DFT results

At the DFT-HSE06 level, a Si dangling bond with N_3 back-bonding and an added S, near the SiO2-on-Si3N4 interface (6.8 Å into the amorphous Si3N4 from interface 1) (remark: one site in one model; the passivant also bonds to other atoms; its rebonding leaves an atom further out short of a bond; this method missed its lab check) shows an isotropic S-33 hyperfine coupling of the atom with the most spin (charge state +2) of 14.4 MHz.